DFT results

cubic Co7Pt(331) surface in Fm-3m
functional: r2SCAN meta-GGA
surface energy: 2.4 J/m2

rhombohedral Tl6IrO12(01-12) surface in R-3
functional: r2SCAN meta-GGA
surface energy: 0.7 J/m2

CeBi3Ir4O14 in R-3m, (0001) surface
functional: r2SCAN meta-GGA
surface energy: 1.3 J/m2

La2MoO6 in R-3, (01-12) surface
functional: r2SCAN meta-GGA
remark: perhaps lowered by a distortion
surface energy: 0.2 J/m2

monoclinic Ti2B2O7(111) surface in C2/m
functional: r2SCAN meta-GGA
surface energy: 0.6 J/m2

cubic Nb6WBi(311) surface in F4132
functional: r2SCAN meta-GGA
surface energy: 2.1 J/m2

monoclinic Cd3SeS2(101) surface in Cc
functional: r2SCAN+rVV10
surface energy: 0.5 J/m2

Mn4CuAl4Ge in P4/m, (130) surface
functional: r2SCAN meta-GGA
surface energy: 1.5 J/m2

orthorhombic praseodymium(III) hydride(011) surface in Pmmn
functional: r2SCAN meta-GGA
surface energy: 0.6 J/m2

cubic Fe3InO6(111) surface in Ia-3
functional: r2SCAN+U
surface energy: 0.9 J/m2

ScNbGa in P4/nmm, (001) surface
functional: r2SCAN meta-GGA
surface energy: 1.0 J/m2

tetragonal ordered Cd0.5Zn0.5GeAs2(001) surface in I-42m
functional: r2SCAN+rVV10
surface energy: 0.7 J/m2

orthorhombic Na2SrSn(011) surface in Pmmn
functional: r2SCAN meta-GGA
surface energy: 0.3 J/m2

hexagonal Nb2Fe3Al(10-11) surface in P63/mmc
functional: r2SCAN meta-GGA
surface energy: 2.6 J/m2

Fe6CoIrPt in P-3m1, (10-10) surface
functional: r2SCAN meta-GGA
surface energy: 2.5 J/m2

trigonal SrMn7O8(11-20) surface in P3m1
functional: r2SCAN+U
surface energy: 0.9 J/m2

orthorhombic Mn3Co(021) surface in Cmcm
functional: r2SCAN meta-GGA
surface energy: 2.0 J/m2

Cr2GeC MAX phase in P63/mmc, (20-21) surface
functional: r2SCAN meta-GGA
surface energy: 1.7 J/m2

tetragonal Ti2MoFe6(001) surface in I41/amd
functional: r2SCAN meta-GGA
surface energy: 2.7 J/m2

FePd in P21/m, (010) surface
functional: r2SCAN meta-GGA
surface energy: 1.8 J/m2

rhombohedral sodium antimony hexafluoride(11-26) surface in R-3
functional: r2SCAN meta-GGA
surface energy: 0.2 J/m2

YNi2 in Fd-3m, (311) surface, no spin
functional: r2SCAN meta-GGA
surface energy: 1.6 J/m2

tetragonal Ti7Mn8Sn5(118) surface in I-4m2
functional: r2SCAN meta-GGA
surface energy: 1.4 J/m2

Fe2TaAl in Cm, (20-1) surface
functional: r2SCAN meta-GGA
surface energy: 2.5 J/m2